Crystal & Space group & System & Method & Remark & Result \\
\hline
InGaZnO₄ & P2/m & vacancy–Mg defect pair (Vac_Zn–Mg_Zn), row-ordered Ga/Zn, q = -1, S = 1/2, approximately C1 symmetry & PBEsol on HSE06 geometries & this charge is never the stable one & net spin magnetization summed over all Ga sites -0.01 electrons; net spin magnetization summed over all In sites 0.00 electrons; net spin magnetization summed over all Mg sites 0.00 electrons; net spin magnetization summed over all O sites 0.98 electrons; net spin magnetization summed over all Zn sites 0.04 electrons \\
CH₃ adsorbed on Ir(111) & - & in-plane cell area 1.03 nm² & rev-vdW-DF2 & - & electron work function at a surface coverage of 10.7 nm⁻² 4.63 eV; Bader net charge per adsorbed species (mean) at 10.7/nm² -0.15 e \\
polar orthorhombic Hf₀.₅Zr₀.₅O₂ (space group 29) with cation-site Sc at 6.25% and compensating O vacancies on 1.56% of the O sublattice & - & single-domain (001) epitaxial film at +1% in-plane biaxial strain, single Hf₁₅Zr₁₅Sc₂O₆₃ SQS, 1 ∥ long axis, 3 ∥ polarization defined relative to the fluorite phase & DFT (LDA) & not checked against measurements & second-order elastic constant C44 83 GPa; second-order elastic constant C55 84 GPa; second-order elastic constant C66 116 GPa \\
amorphous In-Ga-Zn oxide (In:Ga:Zn = 5:1:3) & - & O atom (bonded to 3 In and 1 Zn at 2.00 to 2.31 Å), defect-free, quenched sample 2 & r2SCAN with semicore states & such values missed their lab check; a learned potential made the glass & ¹⁷O quadrupolar coupling constant C_Q -2.10 MHz \\